Calculated properties

Al₇BN₈ (Cm), substitutional sodium impurity at the aluminum site, an ordered alloy, on the 4b site with 4 N neighbours at a mean 1.90 Å; HSE (remark: this charge state isn't settled); Na–N nearest-neighbour bond length for charge -2: 2.13 Å; Na off-site displacement, q = -2: 0.10 Å